compound & system & functional & remark & CBM spin splitting (minority − majority) [eV] \\
\hline
3C polytype of SiC (F-43m) with indium substituting for 3.7% of the carbon at a dopant density of 1.8×10²¹ cm⁻³ & neutral dopants in a periodic supercell, undoped r2SCAN lattice parameters, without SOC & r2SCAN & not checked against measurements & 0.024 \\